First-principles data

At the binary-encounter-Bethe (BEB) theory on Hartree-Fock orbitals with an ωB97M-V threshold level, gaseous GaH(OH2) (name: aquahydridogallium) (remark: not checked against measurements) shows a total electron-impact ionization cross section at 8 eV of 0.101 Å², a total electron-impact ionization cross section at 10 eV of 0.811 Å², a total electron-impact ionization cross section at 12 eV of 1.43 Å², a total electron-impact ionization cross section at 15 eV of 2.32 Å², a total electron-impact ionization cross section at 20 eV of 3.61 Å² and a total electron-impact ionization cross section at 30 eV of 5.24 Å². According to ωB97M-V//ωB97X-D3(BJ), the dissociation of BCl2(O2CH)⁻ into BCl(O2CH) and Cl⁻ in the gas phase (remark: not checked against measurements) has a dissociation energy at 0 K of 1.62 eV.